Ta((CH3)3CNH)(NH2) adsorbed on N-terminated ε-TaN(10-11) by rev-vdW-DF2 => shortest bond from adsorbate Ta to surface N 2.24 Å, shortest bond from adsorbate Ta to surface Ta 2.76 Å, shortest bond from adsorbate N to surface Ta 2.19 Å, Ta-C bond length within the adsorbate 2.65 Å, Ta-H bond length within the adsorbate 2.26 Å, longest C-C bond length within the adsorbate 1.54 Å